We ran r²SCAN+rVV10 on Ba<sub>2</sub>HfS<sub>4</sub> (Pnma, no. 62) and found that its mean Ba Bader volume is 27.9 Å³, its mean Hf Bader volume is 14.4 Å³ and its mean S Bader volume is 33.5 Å³.

When Ba<sub>4</sub>CrO<sub>12</sub>Sn<sub>3</sub> (Im-3m, no. 229) is calculated with r²SCAN+U, the mean Ba Bader volume is 21.1 Å³, the mean Cr Bader volume is 7.2 Å³, the mean Sn Bader volume is 9.5 Å³ and the mean O Bader volume is 12.7 Å³.

We ran r2SCAN on Ag<sub>3</sub>IrMg<sub>4</sub> (P4/mmm, no. 123) and found that its mean Mg Bader volume is 5.8 Å³, its mean Ir Bader volume is 28.7 Å³ and its mean Ag Bader volume is 28.2 Å³.

We ran r²SCAN+rVV10 on F<sub>2</sub>O<sub>3</sub>Te<sub>2</sub> (P-1, no. 2) and found that its mean Te Bader volume is 15.6 Å³, its mean O Bader volume is 13.6 Å³ and its mean F Bader volume is 13.6 Å³.

We ran r2SCAN on GaPd<sub>4</sub>Sc (C2/m, no. 12) and found that its mean Sc Bader volume is 9.8 Å³, its mean Pd Bader volume is 17.6 Å³ and its mean Ga Bader volume is 12.7 Å³.

We ran r²SCAN+rVV10 on Br<sub>6</sub>CaK<sub>2</sub>Mg (P2<sub>1</sub>/c, no. 14) and found that its mean K Bader volume is 21.6 Å³, its mean Ca Bader volume is 13.6 Å³, its mean Mg Bader volume is 6.0 Å³ and its mean Br Bader volume is 40.0 Å³.

We ran r²SCAN+rVV10 on Ba<sub>3</sub>Ca<sub>2</sub>Sb<sub>3</sub> (P6<sub>3</sub>/mcm, no. 193) and found that its mean Ba Bader volume is 32.3 Å³, its mean Ca Bader volume is 17.1 Å³ and its mean Sb Bader volume is 53.0 Å³.

When Sc2RhAl3 (R-3m) is calculated with r2SCAN, the mean Sc Bader volume is 12.0 Å³, the mean Rh Bader volume is 30.7 Å³ and the mean Al Bader volume is 16.0 Å³.

We ran r²SCAN+rVV10 on AsF<sub>11</sub>HNSXe (P-1, no. 2) and found that its mean As Bader volume is 5.0 Å³, its mean N Bader volume is 12.5 Å³, its mean H Bader volume is 2.3 Å³, its mean Xe Bader volume is 32.0 Å³, its mean S Bader volume is 3.2 Å³ and its mean F Bader volume is 14.1 Å³.

We ran r2SCAN on CoNiSb<sub>6</sub> (C2/m, no. 12) and found that its mean Co Bader volume is 13.7 Å³, its mean Ni Bader volume is 14.1 Å³ and its mean Sb Bader volume is 26.8 Å³.

We ran r2SCAN on La2RhGe2 (C2/m) and found that its mean La Bader volume is 23.3 Å³, its mean Rh Bader volume is 24.0 Å³ and its mean Ge Bader volume is 25.4 Å³.

We ran r²SCAN+rVV10 on C12H15ClN2OS (P-1) and found that its mean C Bader volume is 9.3 Å³, its mean H Bader volume is 6.3 Å³, its mean O Bader volume is 16.0 Å³, its mean N Bader volume is 12.8 Å³, its mean S Bader volume is 27.8 Å³ and its mean Cl Bader volume is 33.2 Å³.